Calculated properties

DFT-r2SCAN run on triclinic LaIn2ScO6 in P1, No. 1 finished: formation energy = -2.8 eV per atom
vdW-DF3-opt1 run on Pd2Al, slab model of the (001) surface, ~15 Å thick (remark: doubtful) finished: density of states within about 0.2 eV of the Fermi level = 0.351 states/eV per atom
vdW-DF run on layered LiMoO2 in R-3m, No. 166, (10-10) facet, 6.4 Å slab finished: density of states within about 0.2 eV of the Fermi level = 0.391 states/eV per atom
r2SCAN+SOC run on tetragonal Cs4CaF5 in I4/m, No. 87, neutral missing cesium atom (VCs), periodic cell with 30 atoms finished: density of states within about 0.4 eV of the Fermi level = 0.153 states/eV per atom
DFT-r2SCAN run on orthorhombic Sc6Ir5 in Immm, No. 71 finished: formation energy = -1.1 eV per atom
DFT (LDA) run on rhombohedral TiGa13Al2As16 in R3, No. 146 finished: largest spin moment on one atom = 0.567 μB
DFT (LDA) run on MgYScAl in F-43m (remark: doubtful: it includes the strain energy of another functional's geometry) finished: formation energy = -0.3 eV per atom
DFT-r2SCAN run on La2FePdO6 in R-3, neutral Fe-on-La antisite, 30-atom cell (remark: not the ground state) finished: mean outward shift of the defect site's first shell of neighbours = -0.090 Å, largest shift of a host atom = 0.496 Å
OFR2 run on monoclinic BaSn5Te6 in C2/m, No. 12, (010) facet, 13.6 Å slab (remark: doubtful: it includes the strain energy of another functional's geometry) finished: surface energy = 0.3 J/m²
DFT-HSE06 run on rhombohedral Ga5N2P2Sb in R3m, No. 160, (11-20) facet, 7.3 Å slab (remark: doubtful: this k-mesh is coarse for a metal) finished: electron affinity = 4.1 eV
DFT-HSE06 run on orthorhombic CsAc2F7 in Cmmm, No. 65 finished: calculated smallest direct gap = 7.635 eV
WC run on tetragonal In3GaP4 in P-4m2, No. 115, neutral missing indium atom (VIn) (site 1 of 2), 32-atom cell, μ_i = μ_i(pure element) (remark: doubtful: it includes the strain energy of another functional's geometry) finished: formation energy = 4.2 eV
DFT-HSE06 run on rhombohedral Ac2SH4 in R-3m, No. 166, neutral missing hydrogen atom (VH) (11-fold site), periodic cell with 49 atoms finished: calculated widest gap near the Fermi level = 2.079 eV, calculated gap between filled and empty levels = 1.078 eV, net spin moment of the cell = 1 μB, largest spin moment on one atom = 0.034 μB
mBEEF run on rhombohedral PdTe in R-3m, No. 166, neutral hydrogen at an interstitial site (H(i)), periodic cell with 28 atoms finished: density of states within about 0.4 eV of the Fermi level = 0.477 states/eV per atom
DFT-r2SCAN run on hexagonal La2AuZnSi2 in P-6m2, No. 187, (11-20) facet, 8.5 Å slab finished: mean distance to the nearest neighbour = 2.663 Å, distance between the film's outermost nuclei = 6.608 Å, shortest distance between two atoms = 2.379 Å
PBEsol+DMFT run on tetragonal PtAuAgZn in P4mm, No. 99, manganese on the platinum site (MnPt), on 1 of 8 sublattice sites finished: largest lasting moment of a d shell in the paramagnet = 3.762 μB, largest instantaneous moment of a d shell = 3.857 μB
DFT-r2SCAN run on tetragonal LaYRh4Si4 in P4/mmm, No. 123, neutral missing yttrium atom (VY), 40-atom cell, μ_i = μ_i(pure element) finished: formation energy = 4.4 eV
r2SCAN+SOC run on PtPd3In4 in R3, neutral Pd interstitial, 32-atom cell, from the pure elements finished: formation energy = 2.1 eV
MACE-MPA-0 (machine-learned potential) run on Nb2CrFe3 in P63/mmc, (10-10) surface, 4.2 Å film finished: surface energy = 2.4 J/m²
v2-sregTM run on monoclinic SbAsAg2Se4 in P2/m, No. 10 finished: density of states within about 0.4 eV of the Fermi level = 0.155 states/eV per atom
DFT-PBEsol run on VMo2CrO6 in R3, W substituting for Cr, 1 in 4 finished: substitution energy = 0.4 eV
DFT-r2SCAN run on SrMgAg2Ga2 in P-3m1, (10-10) surface, 11.6 Å film finished: mean distance to the nearest neighbour = 2.760 Å, distance between the film's outermost nuclei = 10.36 Å, shortest distance between two atoms = 2.555 Å
AM05 run on monoclinic Ba2PdPH in P2_1/m, No. 11, (100) facet, 13.0 Å slab finished: surface energy = 0.3 J/m²
DFT-r2SCAN run on tetragonal Fe2CoPd9 in P4/mmm, No. 123, nickel on the cobalt site (NiCo), on 1 of 4 sublattice sites (remark: doubtful: the run may have ended in a false, metastable or unconverged electronic or spin state) finished: density of states within about 0.4 eV of the Fermi level = 0.743 states/eV per atom, spin polarisation near the Fermi level = -42.16 %